Simulation summary

With PBEsol on HSE06 geometries, we obtain for a Ge substitutional on Zr neighboring a Ge substitutional on Zr in monoclinic zirconia in P21/c, #14 (charge -1, spin 1/2, about C1 symmetry, nucleus: Zr with 7 O at 2.05 to 2.27 Å, 3.64 Å from the atom with the most spin) (remark: this charge is never the stable one) a ⁹¹Zr nuclear quadrupole coupling constant (NQCC) of -19.8 MHz and a spin-up minus spin-down electron count in the atom's Voronoi cell of 0.012 electrons.

With rev-vdW-DF2, we obtain for atomic Co adsorbed on Co/Si-terminated CoSi(100) precovered with 12.8 Si per nm² (cell cross-section 1.17 nm^2) (remark: the surface itself rearranges) a q_Bader(ads) of -0.67 e, an adsorption-induced work function change of 0.05 eV and a wavenumber of the stiffest harmonic adsorbate mode of 296 cm-1.

Calculations on a single Co adatom on bare rutile TiO2(110) with r²SCAN+rVV10 (remark: this method missed its lab check on metal adatoms; the adatom is metastable, as it's lower once it enters or rearranges the surface; may depend on the cell and k-mesh; depends on the slab's thickness) yield an E_b of the adatom relative to the free atom (negative = bound) of -2.850 eV.

With DD-PBE0 on HSE06 geometries, we obtain for an As substitutional on N neighboring a Be substitutional on Ga in wurtzite gallium nitride (charge 0, spin 1/2, about Cs symmetry, nucleus: Ga with 4 N at 1.97 to 1.98 Å, 3.14 Å from the atom with the most spin) an e²qQ/h for ⁶⁹Ga of 7.22 MHz and a spin-up minus spin-down electron count in the atom's Voronoi cell of -0.001 electrons.

With r2SCAN, we obtain for an O vacancy with one H 4.0 Å away (charge 0; as H on metal; the missing O was bonded to 2 In and 2 Ga; the metals nearest to the vacant site are In at 1.7 Å, Zn at 1.8 Å, Ga at 2.2 Å, Ga at 3.2 Å and Ga at 3.6 Å) in amorphous In-Ga-Zn oxide (In:Ga:Zn = 2:3:1) (remark: not checked against measurements; a learned potential made the glass; it may ionize in a larger cell; this form is never the stable one in HSE06) an overall ESR hyperfine broadening from In, Ga and H nuclei (standard deviation σ) of 172.4 mT, a residual In, Ga and H hyperfine-induced ESR width without the dominant nucleus (SD of the full spectrum about its centre) of 30.9 mT and a participation ratio P of the spin distribution (~170-atom cell, whole cell = 1) of 0.055.

Calculations on a Se substitutional in cubic diamond (carbon) (total magnetic moment 1 μB for q = -1 and 0 μB for q = -2, metastable configuration at q = -1) with HISS (remark: this method missed its lab check) yield a transition level ε(-/2-) measured from the VBM of 5.50 eV and a transition level ε(-/2-) measured down from the CBM of 0.52 eV.

Calculations on the reaction O-WCl4* + AlEt3 → O-WEtCl3* + AlEt2Cl (ligand swap with a co-reactant; following O-H* + WCl5 → O-WCl4* + HCl; the grafted W is bonded to one O and one OH of the surface) on α-cristobalite SiO2(101) with 4.9 single silanols per nm² (1.63 nm² cell) with RPBE//r²SCAN+rVV10 (remark: not checked against measurements; a lower path may exist) yield a barrier height referenced to the adsorbed state of -0.02 eV, a ΔE_TS with reactants at infinite separation as reference of 0.08 eV, a reverse reaction barrier relative to the adsorbed product state of 0.75 eV and an overall activation energy, largest rise from any state to a later one, with desorption included of 0.10 eV.

With HSE06 ΔSCF, we obtain for a Zn atom (bonded to 4 O at 1.92 to 2.07 Å; 2.4 Å from the defect's centre; 6.1 Å into the amorphous InGaZnO4 from the other interface) at an O vacancy with added H (charge +3; 6.3 Å into the amorphous InGaZnO4 from the interface) in a stack of amorphous SiO2 on an amorphous InGaZnO4 substrate (remark: atoms' shifts narrowly missed their lab check; one small model of the interface; includes a wider rearrangement of the stack; an unsure alignment; atoms move off their sites; the passivant doesn't stay bonded at the defect) a Zn 2p binding energy shift with respect to the same atom without the defect of 1.12 eV.

Calculations on a Ta atom (bonded to 5 F, and to N of the surface) of intact adsorbed TaF5 on clean TiN(100) surface (areal coverage of 0.86 per square nanometer) with PBEsol ΔSCF on r²SCAN+rVV10 geometries (remark: not checked against measurements; less sure for a transition metal in a compound) yield a Ta 4f7/2 BE shift from Ta with 5 bonded F neighbors in TaF5 vapor (WF of the adsorbate-free surface added) of -7.06 eV.

With LC-ωPBE-D3(BJ)/SMD//B3LYP-D4, we obtain for NH3-mediated hydrolytic Ge–Ge scission of GeH2(OH)-GeH3, a cluster model for germanium, in water (3 additional explicit H₂O, etchant at 1 mol L⁻¹, associative reaction path) (remark: this method missed its lab check; ωB97M-V's barriers for Ge and SiGe are far above those from measured etch rates) a Gibbs free energy barrier at 25 °C (largest rise from the reactants or any preceding minimum) of 119.8 kJ/mol and a lg(k/s⁻¹) per bond from Eyring theory at 25 °C and c(etchant) = 1 mol/L of -8.2.

With r²SCAN ΔSCF on r²SCAN+rVV10 geometries, we obtain for a surface F atom (bonded to 2 Al; 0.5 Å below the adsorbate-free surface's top heavy atom) beside reacted CF2 (split into C (on Al and N) and 2 × F (on Al)) on AlN(0001) with 0.75 F per top-layer Al atom (areal coverage of 1.00 per square nanometer) (remark: its lab check passed, but had no case like this; the slab has an unscreened polarization field; the slab's own field lowers the top's lines by roughly 0.55 eV against the substrate's; other products may be lower) a F 1s BE (vs. E_vac of the adsorbate-free surface, one-point calibration to experiment) of 692.21 eV.

Calculations on a 2-atom Zn cluster on bare MgO(100) (lowest form found, unreacted with the surface) with HSE06+D3(BJ)//r²SCAN+rVV10 (remark: the same calculation in r2SCAN+rVV10 missed its lab check) yield an E_b/n relative to isolated adatoms (positive = attractive) of 0.04 eV, an E_(N−1) + E_1 − E_N (adsorbed clusters and isolated adatom) of 0.07 eV and a per-atom atomisation energy of the adsorbed cluster into gas-phase atoms, leaving the clean slab of 0.35 eV.

With r2SCAN, we obtain for a Zn substitutional on Ga in beta-gallium oxide (Ga site in a shell of 4 O, mean radius 1.84 Å, charge states +1 and 0 with net moments of 2 μB and 1 μB respectively, the 0 state being metastable) (remark: one charge would lose its carrier to a band; the host also self-traps holes; from an extrapolated curve; such barriers missed their lab check, and real ones can be far lower) a classical hole trapping barrier from configuration-coordinate potential energy curves, defect charge 0 before capture of 0.16 eV and a Marcus barrier height for hole trapping at the defect with charge 0 of 0.18 eV.

With r2SCAN, we obtain for an N dangling bond (backed by two Si) with added H near the interface of Si3N4 on the polar faces of GaN (1.8 Å into the amorphous Si3N4 from interface 2, the N face, (000-1), of GaN against Si3N4) (remark: one site in one model; a lower structure may be missing; not checked against measurements) a defect passivation energy with a reservoir of H2 molecules and a mid-gap Fermi level in GaN (negative for an exothermic reaction) of -2.08 eV.

With r2SCAN, we obtain for a C vacancy near the interface of SiO2 on the polar faces of 4H-SiC (model 3) (Si-coordinated site (CN = 4) in 4H-SiC, d = 1.2 Å from interface 1, (0001) Si face in contact with SiO2) (remark: one site in one model; the defect moves or rebonds away from this site; the same calculation in HSE06 missed its lab check) an effective U for charge state +1 of -0.22 eV and an effective U for charge state 0 of 1.47 eV.

With r²SCAN+rVV10, we obtain for TiO2 in the rutile structure with Nd on 2 of the Ti sites and 1 O site left vacant in 12 formula units (stress-free P1 cell, most stable atomic arrangement found, axes from the ideal rutile unit cell (a ≤ b)) (remark: this method missed its lab check; the rutile cell is partly reconstructed; the rutile cell can't hold a distortion that may lower it; the cell is polar, so this may be a frozen ferroelectric's response; undoped rutile TiO2 comes out much too soft) a soft-mode share of the c-axis lattice permittivity of 0.09.